When the Y-Ga-Al compound Y₄Ga₆Al₇ (Im3̄m) is calculated with r2SCAN, the Tc (μ* = 0.10) is 0.90 K and the Tc (μ* = 0.16) is 0.15 K. We ran r2SCAN on Ca2Pt3Zn (R-3m) and found that its Tc (μ* = 0.10) is 0.00 K and its Tc (μ* = 0.16) is 0.00 K. We ran r2SCAN on alpha-cerium (Fm3̄m) and found that its Tc (μ* = 0.10) is 0.00 K and its Tc (μ* = 0.16) is 0.00 K. When CsCl-type CaHg (Pm3̄m) is calculated with r2SCAN, the Tc (μ* = 0.10) is 0.24 K and the Tc (μ* = 0.16) is 0.00 K. When TaW (Cm) is calculated with PBEsol with spin–orbit coupling, the Tc (μ* = 0.10) is 0.00 K and the Tc (μ* = 0.16) is 0.00 K. When the Ta-W compound TaW₇ (P4/mmm) is calculated with r2SCAN, the Tc (μ* = 0.10) is 0.00 K and the Tc (μ* = 0.16) is 0.00 K. We ran r2SCAN on lanthanum nickel silicide (La₁₂Ni₆Si) (Im3̄) and found that its Tc (μ* = 0.10) is 7.6 K and its Tc (μ* = 0.16) is 5.8 K. We ran r2SCAN on Sc5As4S (Immm) and found that its Tc (μ* = 0.10) is 0.00 K and its Tc (μ* = 0.16) is 0.00 K. When hafnium palladium antimonide (Hf₂PdSb₃) (P4̄m2) is calculated with r2SCAN, the Tc (μ* = 0.10) is 2.5 K and the Tc (μ* = 0.16) is 1.0 K. We ran r2SCAN on the Sc-Pd-Cu-Ga compound Sc₂PdCuGa₄ (Amm2) and found that its Tc (μ* = 0.10) is 0.00 K and its Tc (μ* = 0.16) is 0.00 K. We ran r2SCAN on cobalt aluminum silicide (Co₃Al₉Si) (P6₃/mmc) and found that its Tc (μ* = 0.10) is 0.00 K and its Tc (μ* = 0.16) is 0.00 K. When barium ruthenium phosphide (BaRu₄P₁₂) (Im3̄) is calculated with r2SCAN, the Tc (μ* = 0.10) is 0.00 K and the Tc (μ* = 0.16) is 0.00 K.